Computed values

## NiRhPtZn in I-4m2
DFT (r2SCAN) results
N(EF) with SOC: 0.51 per eV per atom
atomisation energy per atom including spin-orbit effects: 4.39 eV/atom

## Hg11Ga4As4Br16 in C2/m
r2SCAN+rVV10 results
hole mass along the b-axis: 2.7 m_e
hole mass along the a-axis: 8.6 m_e